First-principles data

Within one-shot HSE06 on r²SCAN+rVV10 orbitals and geometries, a freestanding (100)-oriented antipolar Pbca HfO2 thin film with a thickness of 6 cation layers (indices referred to a 10.0 × 5.2 × 5.0 Å cell, 1 × (2 N substituting for 3 O) per 26 Å² surface cell on each side) (remark: not checked against measurements; the k-mesh can miss a band edge) is found to have a two-surface average ionization energy (IE) of 7.20 eV, an E_vac − E_CBM averaged over both faces of 2.94 eV and a calculated bandgap energy (counting any surface states) of 4.3 eV.